First-principles data

formula & symmetry & case & functional & remark & result \\
\hline
hafnon (HfSiO$_4$) & - & Ti$_\text{Hf}$-Si$_\text{Hf}$ complex, charge-state-specific ground-state geometry & HSE & not checked against measurements & lowest principal value of the elastic dipole (positive if it expands the crystal) (charge 0) -29.9 eV; middle principal value of the elastic dipole (positive if it expands the crystal) (charge 0) -22.8 eV; highest principal value of the elastic dipole (positive if it expands the crystal) (charge 0) -4.0 eV \\
wurtzite AlN & P63mc & B on Al's site next to Be on Al's site, in its lowest form at each charge & DD-r2SCAN & not checked against measurements & lowest principal value of the elastic dipole (positive if it expands the crystal) (charge -1, Fermi level at the valence band top) -23.9 eV; middle principal value of the elastic dipole (positive if it expands the crystal) (charge -1, Fermi level at the valence band top) -16.1 eV; highest principal value of the elastic dipole (positive if it expands the crystal) (charge -1, Fermi level at the valence band top) -14.3 eV \\
InP & - & Ag$_\text{In}$, charge-state-specific ground-state geometry & DD-r2SCAN & - & lowest principal value of the elastic dipole (positive if it expands the crystal) (charge 0) -4.7 eV; middle principal value of the elastic dipole (positive if it expands the crystal) (charge 0) -3.9 eV; highest principal value of the elastic dipole (positive if it expands the crystal) (charge 0) 1.5 eV \\
quartz (SiO$_2$) & P3$_2$21 & Na$_\text{i}$-Mg$_\text{Si}$ complex, charge-state-specific ground-state geometry & HSE & the supercell may bias an open shell's anisotropy; depends on the cell's size; not checked against measurements & lowest principal value of the elastic dipole (positive if it expands the crystal) (charge 0) -1.9 eV; middle principal value of the elastic dipole (positive if it expands the crystal) (charge 0) 7.0 eV; highest principal value of the elastic dipole (positive if it expands the crystal) (charge 0) 16.6 eV \\
zinc-blende GaSb & F-43m & vanadium (V, which isn't a vacancy) on Ga's site, in its lowest form at each charge & DD-r2SCAN & not checked against measurements & lowest principal value of the elastic dipole (positive if it expands the crystal) (charge -1, Fermi level at the valence band top) 0.2 eV; middle principal value of the elastic dipole (positive if it expands the crystal) (charge -1, Fermi level at the valence band top) 0.2 eV; highest principal value of the elastic dipole (positive if it expands the crystal) (charge -1, Fermi level at the valence band top) 4.4 eV \\
AlAs & - & Cu$_\text{Al}$, charge-state-specific ground-state geometry & HSE & the spin is unsure; not checked against measurements & lowest principal value of the elastic dipole (positive if it expands the crystal) (charge 0) -3.9 eV; middle principal value of the elastic dipole (positive if it expands the crystal) (charge 0) -3.1 eV; highest principal value of the elastic dipole (positive if it expands the crystal) (charge 0) 2.7 eV \\
monoclinic HfO$_2$ & - & Nb$_\text{Hf}$-C$_\text{O}$ complex, charge-state-specific ground-state geometry & DD-r2SCAN & not checked against measurements & lowest principal value of the elastic dipole (positive if it expands the crystal) (charge -1, Fermi level at the valence band top) -0.4 eV; middle principal value of the elastic dipole (positive if it expands the crystal) (charge -1, Fermi level at the valence band top) 2.6 eV; highest principal value of the elastic dipole (positive if it expands the crystal) (charge -1, Fermi level at the valence band top) 6.6 eV \\
HfZrO4 & Pc & Ta on Hf's site next to Y on Hf's site, an ordered alloy, in its lowest form at each charge & r²SCAN & not checked against measurements & lowest principal value of the elastic dipole (positive if it expands the crystal) (charge 0) 2.5 eV; middle principal value of the elastic dipole (positive if it expands the crystal) (charge 0) 5.2 eV; highest principal value of the elastic dipole (positive if it expands the crystal) (charge 0) 7.3 eV \\
cubic BAs & - & C$_\text{As}$-Be$_\text{B}$ complex, charge-state-specific ground-state geometry & r²SCAN & not checked against measurements & lowest principal value of the elastic dipole (positive if it expands the crystal) (charge 0) -13.4 eV; middle principal value of the elastic dipole (positive if it expands the crystal) (charge 0) -6.5 eV; highest principal value of the elastic dipole (positive if it expands the crystal) (charge 0) -6.5 eV \\
zinc-blende GaAs & F-43m & As on Ga's site next to Be on Ga's site, in its lowest form at each charge & DD-r2SCAN & - & lowest principal value of the elastic dipole (positive if it expands the crystal) (charge -1, Fermi level at the valence band top) -1.9 eV; middle principal value of the elastic dipole (positive if it expands the crystal) (charge -1, Fermi level at the valence band top) -1.4 eV; highest principal value of the elastic dipole (positive if it expands the crystal) (charge -1, Fermi level at the valence band top) 1.0 eV \\
C & Fd-3m & S on C's site next to S on C's site, in its lowest form at each charge & DD-r2SCAN & - & lowest principal value of the elastic dipole (positive if it expands the crystal) (charge +1, Fermi level at the valence band top) 29.3 eV; middle principal value of the elastic dipole (positive if it expands the crystal) (charge +1, Fermi level at the valence band top) 32.8 eV; highest principal value of the elastic dipole (positive if it expands the crystal) (charge +1, Fermi level at the valence band top) 73.0 eV \\
diamond cubic Si & Fd-3m & B on Si's site next to Pt on Si's site, in its lowest form at each charge & DD-r2SCAN & - & lowest principal value of the elastic dipole (positive if it expands the crystal) (charge +1, Fermi level at the valence band top) -11.8 eV; middle principal value of the elastic dipole (positive if it expands the crystal) (charge +1, Fermi level at the valence band top) -11.8 eV; highest principal value of the elastic dipole (positive if it expands the crystal) (charge +1, Fermi level at the valence band top) -11.5 eV \\